First-principles data

r2SCAN+U+rVV10 run on V2SnBr6 (C2/m, #12) finished: electric field gradient (EFG) Vzz at tin nuclei = 3.65 ×10²¹ V/m², asymmetry parameter η of the Sn EFG tensor = 0.85, electric field gradient (EFG) Vzz at vanadium nuclei = 0.50 ×10²¹ V/m², asymmetry parameter η of the V EFG tensor = 0.85, V NQCC (absolute value) = 0.626 MHz, maximum vanadium nuclear quadrupole resonance (NQR) frequency = 0.124 MHz